Simulation summary

GGA-PBEsol run on ordered KTa₀.₅Nb₀.₅O₃ in P4/mmm, at 8 GPa (remark: doubtful) finished: electron effective mass m* = 0.39 mₑ
PBE+D3(BJ) run on Ge₅P₆Si in Cm (remark: doubtful: the gap is so narrow that the bands may be inverted) finished: electron effective mass m* = 0.28 mₑ
GGA-PBEsol run on GeMgN₂ in P3m1 (remark: doubtful: the gap is so narrow that the bands may be inverted) finished: electron effective mass m* = 0.11 mₑ
r²SCAN run on SnSi4Ge5 in I-4, +2% uniaxial strain along [100] finished: electron effective mass m* = 0.27 mₑ
r²SCAN run on sodium zinc oxide Na₂Zn₂O₃ in P4₃2₁2, +2% biaxial strain in the (100) plane, other dimensions held finished: electron effective mass m* = 0.28 mₑ
GGA-PBE run on calcium titanium tin oxide Ca₂TiSnO₆ in I4/m finished: electron effective mass m* = 0.68 mₑ
GGA-PBE run on CsSrF3 in Pm-3m finished: electron effective mass m* = 0.46 mₑ
DFT-LDA run on lutetium aluminum gallium oxide LuAl₂GaO₆ in R3 finished: electron effective mass m* = 0.37 mₑ
GGA-PBE run on Zn4InGaO7 in P63/mmc, -2.4% biaxial strain in the (0001) plane finished: electron effective mass m* = 0.17 mₑ
DFT-LDA run on AsO₈PPb₃ in R3m, at 8 GPa finished: electron effective mass m* = 0.58 mₑ
GGA-PBEsol run on lanthanum lutetium aluminum oxide LaLuAl₂O₆ in P4/mmm, at 10 GPa finished: electron effective mass m* = 0.47 mₑ
GGA-PBE run on AlGaLaO₆Y in R3 finished: electron effective mass m* = 0.57 mₑ
DFT-LDA run on S₅SeSn₃ in P3m1, -1.5% biaxial strain in the (0001) plane finished: electron effective mass m* = 0.31 mₑ
revPBE run on potassium sodium gallium phosphide K₂NaGaP₂ in Ibam, -1.5% uniaxial strain along [010] finished: electron effective mass m* = 0.19 mₑ
GLLB-SC run on cesium copper bromide CsCu₂Br₃ in Cmcm, -1% uniaxial strain along [010] finished: electron effective mass m* = 0.40 mₑ
r²SCAN run on barium lead tin oxide BaPbSn₂O₆ in Amm2, +1% biaxial strain in the (001) plane, other dimensions held finished: electron effective mass m* = 0.24 mₑ
PW91 run on ordered CaHf₀.₅Zr₀.₅O₃ in P4/mmm finished: electron effective mass m* = 0.52 mₑ
mBJ run on ordered Mg₀.₂₅Cd₀.₂₅Zn₀.₅O in Pm finished: electron effective mass m* = 0.45 mₑ
SCAN run on Hf₂IrAgSn₂ intermetallic in R3m, +1.6% uniaxial strain along [1-100], other dimensions held (remark: doubtful) finished: electron effective mass m* = 0.44 mₑ
GGA-PBEsol run on NaCl-type BaS, +0.5% biaxial strain in the (001) plane (remark: doubtful) finished: electron effective mass m* = 0.41 mₑ
GGA-PBEsol run on CsRbCa2I6 in P4/mmm finished: electron effective mass m* = 0.48 mₑ
GGA-PBEsol run on Sc₂Se₂Te, free-standing 2D crystal, +2.4% biaxial strain in its plane finished: electron effective mass m* = 0.81 mₑ
PBE+D4 run on GaAlAsSb in P3m1 (remark: doubtful: the gap is so narrow that the bands may be inverted) finished: electron effective mass m* = 0.12 mₑ
vdW-DF-C09 run on I2O5 in P21/c, +3% biaxial strain in the (010) plane finished: electron effective mass m* = 0.84 mₑ